{"formula": "BaIn₂O₃", "sg": "P6₃22", "xc": "r²SCAN", "avg. screening shift (O 1s) [eV]": 1.00}